{"formula": "InGa3Se4", "sg": "P2/m", "case": "freestanding sheet, 2-layer stack", "xc": "r²SCAN-L", "harmonic mean of the directional hole effective masses [m_e]": 3.090}
{"formula": "Ag4SiGeS6", "sg": "Cm", "xc": "LMBJ", "harmonic mean of the directional hole effective masses [m_e]": 1.159}
{"formula": "NaRhS2", "sg": "P-3m1", "xc": "r2SCAN meta-GGA", "harmonic mean of the directional hole effective masses [m_e]": 1.351}
{"formula": "CaTl2Br4", "sg": "C2/m", "xc": "DFT-LDA", "harmonic mean of the directional hole effective masses [m_e]": 1.269}
{"formula": "Cs2Rb2Ag3AuS2Se2", "sg": "P1", "xc": "HSE06 hybrid DFT", "remark": "doubtful: two programs disagree under PBEsol", "harmonic mean of the directional hole effective masses [m_e]": 1.726}
{"formula": "Rb2AgRhCl6", "sg": "P-3m1", "xc": "DFT-LDA", "harmonic mean of the directional hole effective masses [m_e]": 2.203}
{"formula": "BaN3Br", "sg": "P21/m", "xc": "PBEsol+D3", "remark": "doubtful", "harmonic mean of the directional hole effective masses [m_e]": 1.256}
{"formula": "α-magnesium chloride", "xc": "HLE16", "remark": "doubtful", "harmonic mean of the directional hole effective masses [m_e]": 2.448}